MgHfZn4 (P6/mmm)
functional: LDA
calculated VBM–CBM gap: 0.00 eV

TaMn2S6 (C2/m)
functional: HSE06
calculated VBM–CBM gap: 0.00 eV